First-principles data

We ran MACE-MPA-0 (machine-learned potential) on CdCu2SiSe4 (Pmn21) and found that its formation energy per atom is -0.39 eV atom⁻¹.
When ordered In0.5Al0.5N (Cm) is calculated with DFT (LDA) (remark: doubtful: it includes the strain energy of another functional's geometry), the formation energy per atom is -0.86 eV atom⁻¹.
We ran PET-OMat-S (machine-learned potential) on Ag2CuAl (P3m1) and found that its formation energy per atom is -0.03 eV atom⁻¹.
When an isolated sheet of 1T-SnSe2 (P-3m1) (1-layer slab) is calculated with PBE+D3(BJ), the formation energy per atom is -0.27 eV atom⁻¹.
When CoNiB2 (P21/m) is calculated with DFT-PBE (remark: doubtful: it includes the strain energy of another functional's geometry), the formation energy per atom is -0.34 eV atom⁻¹.
When ordered Sc0.5In0.25Al0.25N (Cm) is calculated with DFT-PBE, the formation energy per atom is -1.07 eV atom⁻¹.
When MoReSe4 (Cm) is calculated with PBE+D3(BJ), the formation energy per atom is -0.41 eV atom⁻¹.
When Sn3SiC4 (P-43m) is calculated with PET-MAD-S 1.6 (machine-learned potential), the formation energy per atom is 0.54 eV atom⁻¹.